{"compound": "bare Ru(0001) versus methylated amorphous SiO2 (a model of SiOCH), with 2.8 Si-CH3 and 1.4 OH per nm²", "system": "initial uptake of bis(ethylcyclopentadienyl)ruthenium after the inhibitor bis(dimethylamino)dimethylsilane (100 Pa; a full layer wherever it stays), precursor at 10 Pa", "method": "transition-state theory on r²SCAN+rVV10 (no better than guessing on published processes)", "remark": "this method missed its lab check on sticking probabilities; first steps on ideal surfaces, not a film's selectivity; one patch of a glass that a learned potential made; the slab may have a lower form; this approach missed its lab check on selectivity; uptake on Ru(0001) is rough; uptake on SiOCH may be too high", "log10 of the uptake rate ratio of Ru(0001) to SiOCH at 150 °C": 23.3, "log10 of the uptake rate ratio of Ru(0001) to SiOCH at 250 °C": 17.7, "log10 of the uptake rate ratio of Ru(0001) to SiOCH at 350 °C": 14.1}